We ran rev-vdW-DF2 on AgCuO2(010) surface in No. 14 (thickness t = 4.9 Å) (remark: doubtful: it includes the strain energy of another functional's geometry) and found that its surface energy per unit area is 1.22 J/m^2. When a neutral aluminum-on-platinum antisite defect in RuCo2PtAl4 in No. 166 (32 atoms per supercell) is calculated with DFT-HSE06, the mean density of states in a window of roughly ±0.4 eV centred on E_F is 0.185 states/eV per atom. When Ca (fcc, Fm-3m) is measured, the band gap is 0 eV (a metal, no gap). When hcp Ca in P63/mmc is calculated with OFR2, the theoretical band-gap energy is 0.00 eV. We ran HSE06+D3(BJ) on Pt5SSe5Te4 in No. 156 and found that its mean density of states in a window of roughly ±0.4 eV centred on E_F is 0.235 states/eV per atom. We ran DFT-PBEsol on tin on the gallium site in PdGaAl in No. 107 (on 1 of 9 sublattice sites) and found that its mean density of states in a window of roughly ±0.4 eV centred on E_F is 0.235 states/eV per atom. When the (10-10) surface of La2Rh3Zn in P63/mmc (4.8 Å film) is calculated with DFT-PBEsol, the work function is 2.78 eV. When Rh2NiAl in No. 225 is calculated with PBEsol+DMFT, the maximum dynamically screened moment of a d shell in the paramagnetic state is 0.528 μ_B and the largest instantaneous d-shell magnetic moment is 1.179 μ_B. We ran r2SCAN+rVV10 on a neutral oxygen vacancy (next to 3 Co and 1 Ti) in Co2TiO4 (cobalt orthotitanate) in No. 74 (relative to the pure elements, supercell of 28 atoms) (remark: not the ground state) and found that its defect formation enthalpy ΔH_f is 4.73 eV. When TaRuRhNi in No. 47 is calculated with optB86b-vdW, the mean density of states in a window of roughly ±0.4 eV centred on E_F is 0.847 states/eV per atom. We ran revTPSS on platinum on the iridium site in CsCl-type IrAl (on 1 of 16 sublattice sites) and found that its mean density of states in a window of roughly ±0.4 eV centred on E_F is 0.417 states/eV per atom. When cadmium on the scandium site in pyrochlore Sc2Mn2O7 (on 1 of 8 sublattice sites) is calculated with TM (remark: doubtful: it includes the strain energy of another functional's geometry), the ΔE_sub is 7.38 eV. We ran DFT-r2SCAN on epsilon-iron monosilicide(001) surface (thickness t = 6.6 Å) and found that its mean nearest-neighbour distance is 2.305 angstrom, its film thickness t from the outermost nuclear positions is 5.412 angstrom and its min. internuclear distance is 2.269 angstrom.